DFT results

Task: estimate the DD-RSH-CAM result for C8H4N2 (P21/c) (at 2 GPa).
Answer: computed lowest direct band-gap energy E$_{dir}$ 5.344 eV

Q: What does LDA give for SrAl$_{2}$S$_{4}$ (#97)?
A: The hole effective mass (harmonic mean over directions) is 1.342 mₑ, the G$_{VRH}$ is 29.06 GPa, the Young's modulus (Voigt–Reuss–Hill average) is 72.28 GPa, the single-crystal elastic constant C11 is 75.29 GPa and the single-crystal elastic constant C12 is 25.80 GPa.

Task: estimate the PBEsol result for IrNi6Cu5 (Immm).
Answer: density of states N(E) averaged over approximately E$_{F}$ ± 0.4 eV 1.251 states/eV per atom, near-E$_{F}$ spin polarization -13.10 % and highest spin magnetic moment among all atomic sites 0.214 Bohr magnetons

Q: What does r2SCAN give for K2AcBiSe4 (P2/m)?
A: The volume is 32.7 A^3/atom.